DFT results

formula & functional & remark & result & measured \\
\hline
ruthenium(0001)/lanthanum chromite (110) stack & r²SCAN+rVV10 & this method failed a lab check: work of separation & ideal work of separation 1.60 J m⁻² & - \\
film of Pt(001) on corundum-structured Al$_{2}$O$_{3}$(01$\bar{1}$2) & r²SCAN+rVV10 & this method failed a lab check: a work of adhesion's change between two substrates & ideal work of separation 1.47 J m⁻²; W$_{adh}$ (upper limit 2 × metal surface energy) 1.47 J m⁻²; Young's contact angle 114 degrees & Pt on Al2O3: work of adhesion 1.817 J/m² (solid metal, grain boundary groove) \\
P6/mmm ZrB2(0001) on P6/mmm SrPd5(0001) & r²SCAN+rVV10 & - & ideal work of separation 5.11 J m⁻²; shortest interatomic distance across the interface 2.63 Å; contact potential difference V$_{CPD}$ -0.344 eV & - \\
Pt(111) [Fm$\bar{3}$m] on RhF$_{3}$(01$\bar{1}$2) [R$\bar{3}$c] & r²SCAN+rVV10 & this method failed a lab check: work of separation & ideal work of separation 1.08 J m⁻² & - \\
Fm-3m CaO(100) on Pcca BiGaO3(001) & r²SCAN+rVV10 & - & ideal work of separation 0.584 J m⁻²; shortest interatomic distance across the interface 2.29 Å; interfacial dipole -1.96 eV & - \\
F-43m CdSe(110) on Ia-3 Y2O3(110) & r²SCAN+rVV10 & - & ideal work of separation 0.648 J m⁻²; shortest interatomic distance across the interface 2.21 Å; interfacial dipole 1.45 eV & - \\
LiBr(100) [Fm$\bar{3}$m] on SrSe(100) [Fm$\bar{3}$m] & r²SCAN+rVV10 & - & ideal work of separation 0.303 J m⁻²; shortest interatomic distance across the interface 2.57 Å; interfacial dipole 0.207 eV & - \\
BaF$_{2}$(110) [Fm$\bar{3}$m] on La$_{2}$Zr$_{2}$O$_{7}$(110) [Fd$\bar{3}$m] & r²SCAN+rVV10 & - & ideal work of separation 0.638 J m⁻²; shortest interatomic distance across the interface 2.25 Å; interfacial dipole -0.895 eV & - \\
ZrH$_{2}$(101) [I4/mmm] on Ti$_{3}$Al(10$\bar{1}$0) [P6$_{3}$/mmc] & r²SCAN+rVV10 & - & ideal work of separation 3.08 J m⁻²; shortest interatomic distance across the interface 1.85 Å; contact potential difference V$_{CPD}$ 0.275 eV & - \\
BeO(10$\bar{1}$0) [P6$_{3}$mc] on RbCaF$_{3}$(100) [Pm$\bar{3}$m], lattice match 2 & r²SCAN+rVV10 & - & ideal work of separation 1.28 J m⁻²; shortest interatomic distance across the interface 1.64 Å; interfacial dipole 2.33 eV & - \\
film of Ag(001) on Zr-terminated SrZrO$_{3}$(010) & r²SCAN+rVV10 & this method failed a lab check: a work of adhesion's change between two substrates & ideal work of separation 0.970 J m⁻²; W$_{adh}$ (upper limit 2 × metal surface energy) 0.965 J m⁻²; Young's contact angle 105 degrees & - \\
LiF(100) [Fm$\bar{3}$m] on NiF$_{2}$(110) [P4$_{2}$/mnm] & r²SCAN+rVV10 & - & ideal work of separation 0.691 J m⁻²; shortest interatomic distance across the interface 1.86 Å; interfacial dipole -2.52 eV & - \\
SrF$_{2}$(110) [Fm$\bar{3}$m] on InN(11$\bar{2}$0) [P6$_{3}$mc], lattice match 3 & r²SCAN+rVV10 & - & ideal work of separation 0.665 J m⁻²; shortest interatomic distance across the interface 2.14 Å; interfacial dipole -1.41 eV & - \\
HoRh(110) [Pm$\bar{3}$m] on ZnS(110) [F$\bar{4}$3m] & r²SCAN+rVV10 & this method failed a lab check: work of separation & ideal work of separation 1.66 J m⁻² & - \\
Pt(100) [Fm$\bar{3}$m] on PdSb$_{2}$(100) [Pa$\bar{3}$] & r²SCAN+rVV10 & - & ideal work of separation 3.04 J m⁻²; shortest interatomic distance across the interface 2.56 Å; contact potential difference V$_{CPD}$ 1.11 eV & - \\
BaZrO$_{3}$(110) [Pm$\bar{3}$m] on TiCoSb(110) [F$\bar{4}$3m] & r²SCAN+rVV10 & - & ideal work of separation 2.30 J m⁻²; shortest interatomic distance across the interface 1.87 Å; interfacial dipole -1.09 eV & - \\
Fm-3m LiF(100) on Pm-3m KMgF3(100) & r²SCAN+rVV10 & - & ideal work of separation 1.12 J m⁻²; shortest interatomic distance across the interface 2.02 Å; interfacial dipole -0.0701 eV & - \\
Lu$_{2}$WO$_{6}$(101) [P2/c] on Ba$_{2}$OTe(001) [P4/nmm] & r²SCAN+rVV10 & - & ideal work of separation 0.975 J m⁻²; shortest interatomic distance across the interface 2.63 Å; interfacial dipole 1.10 eV & - \\
Al$_{2}$O$_{3}$(01$\bar{1}$2) [R$\bar{3}$c] on SrZnF$_{4}$(101) [I4$_{1}$/a] & r²SCAN+rVV10 & - & ideal work of separation 1.86 J m⁻²; shortest interatomic distance across the interface 1.79 Å; interfacial dipole 0.372 eV & - \\
R-3c AlF3(01-12) on P42/mnm SnO2(100) & r²SCAN+rVV10 & - & ideal work of separation 1.35 J m⁻²; shortest interatomic distance across the interface 1.95 Å; interfacial dipole 2.04 eV & - \\
TiTe$_{2}$(0001) [P$\bar{3}$m1] on BaS(100) [Fm$\bar{3}$m] & r²SCAN+rVV10 & this method failed a lab check: work of separation & ideal work of separation 0.388 J m⁻² & - \\
MgAl$_{2}$O$_{4}$(110) [Fd$\bar{3}$m] on InP(110) [F$\bar{4}$3m] & r²SCAN+rVV10 & - & ideal work of separation 1.11 J m⁻²; shortest interatomic distance across the interface 2.16 Å; interfacial dipole -0.390 eV & - \\
W(110) [Im$\bar{3}$m] on Os(10$\bar{1}$1) [P6$_{3}$/mmc], lattice match 4 & r²SCAN+rVV10 & - & ideal work of separation 7.12 J m⁻²; shortest interatomic distance across the interface 2.48 Å; contact potential difference V$_{CPD}$ -0.579 eV & - \\
CaSe(100) [Fm$\bar{3}$m] on AlInP$_{2}$(100) [P$\bar{4}$m2] [zincblende (110)] & r²SCAN+rVV10 & - & ideal work of separation 0.366 J m⁻²; shortest interatomic distance across the interface 2.54 Å; interfacial dipole -1.17 eV & - \\
P42/mnm RuO2(110) on Cmcm NiB(010) & r²SCAN+rVV10 & - & ideal work of separation 1.77 J m⁻²; shortest interatomic distance across the interface 1.41 Å; contact potential difference V$_{CPD}$ 0.335 eV & - \\
TiN(100) [Fm$\bar{3}$m] on CaCd$_{2}$Sb$_{2}$(10$\bar{1}$1) [P$\bar{3}$m1] & r²SCAN+rVV10 & this method failed a lab check: work of separation & ideal work of separation 0.651 J m⁻² & - \\
Nb$_{5}$N$_{6}$(0001) [P6$_{3}$/mcm] on InSb(111)A [F$\bar{4}$3m] & r²SCAN+rVV10 & this method failed a lab check: work of separation & ideal work of separation 1.46 J m⁻² & - \\
Sc$_{2}$C(0001) [P$\bar{3}$m1] on TaS$_{2}$(0001) [P6$_{3}$/mmc] & r²SCAN+rVV10 & - & ideal work of separation 4.40 J m⁻²; shortest interatomic distance across the interface 2.68 Å; contact potential difference V$_{CPD}$ -1.89 eV & - \\
R-3c Ga2O3(01-12) on C2/c SnNb2O6(100) & r²SCAN+rVV10 & - & ideal work of separation 0.889 J m⁻²; shortest interatomic distance across the interface 2.18 Å; interfacial dipole 0.419 eV & - \\
CaS(100) [Fm$\bar{3}$m] on CaTe(100) [Fm$\bar{3}$m] & r²SCAN+rVV10 & - & ideal work of separation 0.357 J m⁻²; shortest interatomic distance across the interface 2.94 Å; interfacial dipole -0.194 eV & - \\
Pm-3m Ti3AlN(100) on Pm-3m KMgF3(100) & r²SCAN+rVV10 & this method failed a lab check: work of separation & ideal work of separation 1.43 J m⁻² & - \\
BaF$_{2}$(111) [Fm$\bar{3}$m] on WS$_{2}$(0001) [P6$_{3}$/mmc] & r²SCAN+rVV10 & - & ideal work of separation 0.265 J m⁻²; shortest interatomic distance across the interface 2.90 Å; interfacial dipole -0.0854 eV & - \\